Simulation summary

Compound  Space group  Method  Remark  Result
Ga₄Ni₂LaCa  Amm2  r2SCAN  -  size of the La NMR quadrupolar coupling CQ 61.3 MHz; highest ν_NQR(La) 12.2 MHz
C₁₃H₁₀ClI₂N  C2/c  r2SCAN+rVV10  -  hole effective mass at 19° from the c axis 1.1 m_e; mh* (19° from a*) 8.0 m_e
Ir₂Mg₄Sr  P4₂/mnm  r2SCAN  metallic, and in good metals electrons carry most of the heat  K/G 2.34; longitudinal wave speed cL 4.08 km/s; shear wave velocity 2.13 km/s; average sound speed v_avg 2.38 km/s; Debye temp. 259 K; theoretical minimum κL 0.62 W/(m K)
C₁₄H₁₀CdN₁₂S₂  C2/c  HSE06  -  calculated direct gap Eg^dir 3.74 eV; calculated band gap including spin-orbit coupling 3.70 eV
C₈H₂₆O₄Pt₂  P1̄  r2SCAN+rVV10  -  ΔE(VB1–VB2) 0.05 eV
Rh₅Ti₃  Cmmm  r2SCAN  -  3d-projected electron count per Ti site in the occupied bands 2.7; occupied Ti 3d band center relative to the Fermi level -2.73 eV; 4d-projected electron count per Rh site in the occupied bands 8.3; occupied Rh 4d band center relative to the Fermi level -3.08 eV
Na₂KH₃  P3̄m1  r2SCAN  -  size of the Na NMR quadrupolar coupling CQ 0.734 MHz; highest ν_NQR(Na) 0.367 MHz
VTaSr₂O₆  I4/m  r2SCAN+U  -  incompressibility 173 GPa
ScPtSr₂O₆  Fm3̄m  r2SCAN  -  g(EF) 0.38 per eV per atom
Ba2InHfO6  Fm-3m  r2SCAN  -  E_f -2.83 eV/atom
Ru₅WV₄  P4/mmm  r2SCAN  -  interband imaginary permittivity ε″ at 3 eV 35; interband imaginary permittivity ε″ at 5 eV 13
chromium selenide bromide  P3m1  HSE06  -  calculated direct gap Eg^dir 2.52 eV
Al₄InPt₃Y₂  P4̄m2  r2SCAN  -  elastic stiffness C11 150 GPa; elastic stiffness C12 102 GPa; elastic stiffness C13 105 GPa; elastic stiffness C33 173 GPa; elastic stiffness C44 44.2 GPa; elastic stiffness C66 34.5 GPa
NaBi  P4/mmm  r2SCAN+rVV10  -  R(450 nm) 74 %; R(550 nm) 72 %; R(633 nm) 71 %; R(650 nm) 70 %
GaNi₄La  Cmmm  r2SCAN  -  resistivity–mean free path product along the worst axis 22.3 ×10⁻¹⁶ Ω m²
In₂Au₂Rb  C2/m  r2SCAN  -  E_f -0.34 eV/atom
ordered Hf₀.₂Ti₀.₈Mn  P4/mmm  r2SCAN  -  mean atomic volume 15.0 Å³/atom
filled skutterudite Os₄NdAs₁₂  -  r2SCAN  -  unscreened Drude plasma energy 2.04 eV; energy of the lowest plasmon mode 19.38 eV; solar absorptivity of the opaque material 56 %; daylight transmittance of a 10 nm film 27 %; average interband contribution to Im(ε) in the 800–2500 nm range 6.0
Ni₄ZrSc₂Ge₂Si₂  Immm  r2SCAN  -  minimum nickel–silicon bond distance d_min 2.35 Å; minimum nickel–germanium bond distance d_min 2.42 Å; minimum zirconium–germanium bond distance d_min 2.73 Å; minimum scandium–nickel bond distance d_min 2.75 Å
C18H14O  P-1  r2SCAN+rVV10  -  oxygen electric field gradient (Vzz) -19.0 ×10²¹ V/m²; electric field gradient asymmetry η at the oxygen nucleus 0.36; size of the O NMR quadrupolar coupling CQ 11.7 MHz; highest ν_NQR(O) 3.44 MHz
Zn₂Au₆Ge  C2/m  r2SCAN  -  interband imaginary permittivity ε″ at 3 eV 8.0; interband imaginary permittivity ε″ at 5 eV 4.8
AlRhNiY₂  Imm2  r2SCAN  -  elastic stiffness C11 157 GPa; elastic stiffness C12 94.3 GPa; elastic stiffness C13 80.9 GPa; elastic stiffness C22 152 GPa; elastic stiffness C23 55.4 GPa; elastic stiffness C33 175 GPa
Sn₆Au₂AgPd  P2₁/c  r2SCAN  -  E_f -0.08 eV/atom
C₁₈H₈F₆N₂  P2₁/c  r2SCAN+rVV10  -  E_f -0.33 eV/atom